DFT results

phenacite-type Ge$_3$N$_4$ by GGA-PBE (remark: doubtful: it includes the strain energy of another functional's geometry) → E$_f$ 0.08 eV atom⁻¹; vs experiment: Ge3N4 (phase not stated): formation enthalpy = -15.7 kcal/mol, or -0.0973 eV/atom (298 K)
Ge8S4Te3Se [Cm] by PET-MAD-S 1.6 (machine-learned potential) (remark: doubtful: it includes the strain energy of another functional's geometry) → E$_f$ -0.12 eV atom⁻¹
ordered Ba₀.₅Sr₀.₅HfPt₂Bi₂ [#160] by PET-MAD-S 1.6 (machine-learned potential) → E$_f$ -0.85 eV atom⁻¹
InVC$_2$ [P3m1, #156] by GGA-PBE → E$_f$ 0.64 eV atom⁻¹
rhombohedral Al$_4$C$_3$ [R$\bar{3}$m, #166] by BLYP (remark: doubtful: it includes the strain energy of another functional's geometry) → E$_f$ -0.38 eV atom⁻¹; vs experiment: formation enthalpy = -49.5 kcal/mol (rhombohedral)
AlTaO$_4$ [Cmc2$_1$, #36] by r²SCAN → E$_f$ -2.95 eV atom⁻¹
Pt$_3$SSe$_5$ [P31m, #157] by DFT-LDA (remark: doubtful: it includes the strain energy of another functional's geometry) → E$_f$ -0.43 eV atom⁻¹
Te3SeO12 [P-1] by MACE-MPA-0+D3(BJ) (machine-learned potential) → E$_f$ -0.87 eV atom⁻¹